Formula	Case	Functional	Remark	Result
antipolar orthorhombic (Pbca) HfO2 with Y on 6.25% of the cation sites and compensating vacancies on 1.56% of the O sites	clamped to the polar phase's (111) plane at -3% biaxial strain, in its own lowest orientation, one quasi-random Hf30Y2O63 cell	r2SCAN+rVV10	-	effective CN of Y 6.8; mean bond distance of Y to its bonded neighbours 2.255 Å; effective CN of Hf 6.6; mean bond distance of Hf to its bonded neighbours 2.106 Å; effective CN of O 3.4; mean bond distance of O to its bonded neighbours 2.111 Å
Y-doped tetragonal (P42/nmc) HfO2 with Y on 12.5% of cation sites and compensating vacancies on 3.12% of O sites	epitaxially strained to the (001) plane of the polar phase at -2% biaxial strain, in its own lowest-energy orientation, single Hf28Y4O62 SQS	r2SCAN+rVV10	the tetragonal cell is distorted, and is tetragonal only on average	effective CN of Y 7.6; mean bond distance of Y to its bonded neighbours 2.314 Å; effective CN of Hf 6.7; mean bond distance of Hf to its bonded neighbours 2.126 Å; effective CN of O 3.5; mean bond distance of O to its bonded neighbours 2.144 Å
polar orthorhombic ZrO2 (space group Pca2_1) with 6.25% of the cations replaced by Y and 3.12% of the anions replaced by H	fully relaxed, single Zr30Y2O62H2 SQS	r2SCAN+rVV10	-	effective CN of Y 6.9; mean bond distance of Y to its bonded neighbours 2.258 Å; effective CN of Zr 6.7; mean bond distance of Zr to its bonded neighbours 2.144 Å; effective CN of O 3.4; mean bond distance of O to its bonded neighbours 2.148 Å
ZrO2:Y (Pca2₁, 12.5% cation-site substitution, 3.12% of O sites vacant for charge balance)	epitaxially strained to the (001) plane of the polar phase at +2% biaxial strain, in its own lowest-energy orientation, single Zr28Y4O62 SQS	r2SCAN+rVV10	-	effective CN of Y 6.8; mean bond distance of Y to its bonded neighbours 2.311 Å; effective CN of Zr 6.4; mean bond distance of Zr to its bonded neighbours 2.144 Å; effective CN of O 3.3; mean bond distance of O to its bonded neighbours 2.156 Å